Computed values

| compound | symmetry | case | theory | shear modulus [GPa] | Young modulus [GPa] |
|---|---|---|---|---|---|
| Be5MgN4 | P63mc | - | DFT (PBE) | 129 | 316 |
| O3Te | P6322 | spin-restricted | r2SCAN meta-GGA | 118 | 285 |
| Mn2Sc | Cmcm | - | r2SCAN meta-GGA | 60 | 138 |
| Al3GeNi2Sc3 | P-6 | - | r2SCAN meta-GGA | 61 | 155 |
| B4Ru2TaV3 | Amm2 | - | r2SCAN meta-GGA | 153 | 387 |
| CoNi3Ge3Sb | Pm | - | r2SCAN meta-GGA | 67 | 173 |
| EuH2Rh | P4/mmm | - | r2SCAN meta-GGA | 35 | 94 |
| PdTbZn | P-62m | - | DFT (PBE) | 27.5 | 75 |
| TiRePdAl | F-43m | - | r2SCAN meta-GGA | 106 | 271 |
| fluorite NpO2 | - | - | r2SCAN meta-GGA | 69.5 | 188 |
| BBe3Tc2 | P63/mmc | - | r2SCAN meta-GGA | 161 | 399 |
| B2CoGdIr2 | P6222 | - | r2SCAN meta-GGA | 129.9 | 328 |
| CdO2Rb2 | Pbcn | - | r2SCAN+rVV10 | 14 | 38 |
| CrF6Fe | R-3 | - | r2SCAN meta-GGA | 43 | 90 |
| Mg4MoN2O3 | P63/mmc | - | r2SCAN meta-GGA | 162 | 385 |
| ScTiNbB6 | P-6m2 | - | r2SCAN meta-GGA | 253 | 568 |